DFT results

## O₄TiV(110) slab in #109, 11.4 Å film
r²SCAN+D3(BJ) results
ionization potential (IP): 5.84 eV

## CoLaN₃(100) slab in #2, 4.0 Å film
r²SCAN results
ionization potential (IP): 3.05 eV

## GaAlBAs3 in Imm2, (100) surface, 7.5 Å film
HISS results
ionization potential (IP): 5.38 eV

## KN₂Ta(110) slab in #122, 4.1 Å film
r²SCAN+rVV10 results
ionization potential (IP): 3.78 eV

## MoS₄Te₄W₃ in #8, sheet, 1 layer
r²SCAN+rVV10 results
ionization potential (IP): 5.24 eV

## In2PSb in I-42d, (110) surface, 8.8 Å film
rMS-RPBEl results
ionization potential (IP): 4.82 eV

## CoC₄N₂H₄Cl₂, V_{C}⁰ in a sheet, 26-atom cell
r²SCAN results
remark: doubtful
ionization potential (IP): 5.42 eV

## ordered In₀.₇₅Al₀.₂₅Sb(112̄0) slab in #156, 11.3 Å film
HSE06 results
ionization potential (IP): 5.08 eV

## As₂Mg, (001) film, about 8 Å thick
HSE06 results
ionization potential (IP): 4.86 eV

## LaH2Cl, sheet
r²SCAN results
ionization potential (IP): 6.47 eV

## Bi₂SbScTe₆ in #6, sheet, 1 layer
rVV10 results
remark: doubtful
ionization potential (IP): 5.53 eV

## Se₃Sn(100) slab in #11, 5.6 Å film
MS1 results
ionization potential (IP): 4.92 eV